compound	symmetry	case	method	result
ordered CdAl₁.₅Ga₀.₅S₄	C2	biaxial ε∥ = +4.5%, (010) plane	r2SCAN meta-GGA	lattice parameter a 8.273 Å; unit-cell edge length b 9.541 Å; cell length c 8.273 Å; mass density 3.214 g/cm3; mean distance to the closest neighbouring atom 2.306 Å; d_min(Cd–first shell) 2.591 Å
PtNi₃Si₄	Pm	biaxial ε∥ = +0.5%, (001) plane	DFT (PBEsol)	DOS near EF (about ±0.2 eV) 0.282 states/eV per atom; strain-induced change in total energy 0.582 meV per atom; average in-plane stress (σxx + σyy)/2 (tensile > 0) 1.446 GPa
MnRuGa2	P4/mmm	-	BLYP	computed bandgap energy 0.00 eV
2H-carborundum	-	-	DFT (PBE)	ΔE (vs. P3m1 phase) 2.58 meV per atom
Ni₃B (trinickel boride)	Pnma	-	DFT-LDA	DOS near EF (about ±0.4 eV) 0.828 states/eV per atom
TiTaNb₂N₄	R-3m	-	LAK	DOS near EF (about ±0.2 eV) 0.399 states/eV per atom
ordered Ga₀.₅Al₀.₅P₀.₂₅As₀.₇₅	R3m	-	DFT (PBE)	lattice parameter a 4.014 Å; cell length c 39.36 Å; mass density 4.074 g/cm3; mean distance to the closest neighbouring atom 2.442 Å
RuAl₂	I4/mmm	at 12 gigapascals	DFT (PBE)	(V − V0)/V0 -6.033 %